First-principles data

According to rev-vdW-DF2, the NiW₂P₃ (100) surface [No. 12] (12.1 Å slab) has a WF of 4.8 eV.
According to r2SCAN, the v_Ru⁰ defect in RuMgAs [No. 189] (54-atom supercell) has a mean outward displacement of first-shell atoms from the defect site of -0.016 Å and a maximum host-atom displacement of 0.108 Å.
According to r2SCAN, Zr2Ru12Si7 [P-6] has an a of 9.445 Å and a unit-cell edge length c of 3.888 Å.
At the PBEsol level, WTiP₂ [No. 164] shows a second-order elastic constant C13 of 162.7 GPa, a second-order elastic constant C33 of 393.4 GPa, a second-order elastic constant C44 of 227.1 GPa, a Poisson's ratio νH in the Hill approximation of 0.225, a speed of sound (longitudinal, polycrystalline) of 6.649 km s⁻¹ and a S-wave velocity of the polycrystalline material of 3.961 km s⁻¹.
According to LDA, a freestanding sheet of HfSeTe [No. 12] (1 monolayer) has a WF of 5.1 eV.
According to optB86b-vdW, the Rhᵢ⁰ defect in RhYBC [No. 129] (32-atom supercell) has a density of states within about 0.4 eV of the Fermi energy of 0.435 states/eV per atom.
At the r2SCAN level, the v_F⁰ defect (site 3 of 3) in CuCs₃F₆ [No. 2] (30-atom supercell) shows a net spin magnetisation per cell of 5 Bohr magnetons and a maximum local spin moment of 1.219 Bohr magnetons.
According to r2SCAN, the Mn₃Ta₂Si (101̄0) surface [No. 194] (8.3 Å slab) (remark: doubtful) has a WF of 4.6 eV.
According to PBEsol, the Co_Ti defect in hcp Ti (1 out of 36) has a density of states within about 0.4 eV of the Fermi energy of 1.336 states/eV per atom.
According to r2SCAN, a vanadium-on-magnesium substitution in monoclinic WMgO₄ (1 out of 4) has a ΔE_sub of 1.6 eV.
According to r2SCAN, IrRuMnGe [No. 216] has a density of states within about 0.2 eV of the Fermi energy of 0.555 states/eV per atom, a mean Fermi velocity ⟨vF⟩ of 3.231 10⁵ m/s, a spin polarisation in the vicinity of the Fermi level of 91.72 % and a maximum local spin moment of 3.693 Bohr magnetons.
According to HSEsol, the (100) surface of Mg5Zn4 [I4/mmm] (8.7 Å film) has a WF of 3.5 eV.
At the r2SCAN level, the Fe₂LaSi (112̄0) surface [No. 166] (6.1 Å slab) shows a density of states within about 0.2 eV of the Fermi energy of 0.873 states/eV per atom, a spin polarisation in the vicinity of the Fermi level of -32.55 % and a maximum local spin moment of 2.704 Bohr magnetons.
According to HSE06, Ge substituting for C (site 1 of 2) in Y2C3N6 [C2/m] (1 in 9) has a theoretical widest gap in the density of states around EF of 3.765 eV and a theoretical energy separation between the highest filled and lowest empty states of 3.765 eV.
Experimentally, bulk CrSi2 (C40 hexagonal, P6222) has a band gap of 0.35 eV (indirect). According to r2SCAN, the (001) surface of CrSi2 [Fddd] (10.5 Å film) has a theoretical bandgap energy of 0.0 eV.
At the r2SCAN level, the NiWTi₂ (110) surface [No. 123] (8.8 Å slab) shows an avg. NN distance rNN of 2.547 Å, a distance between the top and bottom atomic planes of the slab of 6.501 Å and a separation of the closest pair of atoms of 2.463 Å.
According to PBEsol, CdPb₅S₆ [No. 12] has a mean atomic volume of 25 Å3/atom.
At the r2SCAN level, GaIrZr₄ [No. 124] shows an a of 6.620 Å and a unit-cell edge length c of 5.591 Å.
At the r2SCAN+D3(BJ)-ATM level, Cl substituting for S (site 2 of 3) in Ta2PdS6 [C2/m] (1 in 18) shows a ΔE_sub of 0.0 eV.
According to PBEsol, the Al₄NiCo₂Rh (101̄0) surface [No. 166] (3.5 Å slab) has an avg. NN distance rNN of 2.360 Å, a distance between the top and bottom atomic planes of the slab of 2.562 Å and a separation of the closest pair of atoms of 2.281 Å.
According to PBEsol, Ni substituting for Pd in TiPdTe4 [P-3m1] (1 in 4) has a density of states within about 0.4 eV of the Fermi energy of 0.627 states/eV per atom.
According to SevenNet-l3i5+D3(BJ) (machine-learned potential), Bi₂OS₂ [No. 129] has a mean atomic volume of 22 Å3/atom.
At the r2SCAN level, the Ag₂CaGeS₄ (100) surface [No. 23] (13.5 Å slab) shows an IP of 5.8 eV.
According to PBEsol, SnCu₂SeTe₂ [No. 36] has a mean atomic volume of 26 Å3/atom.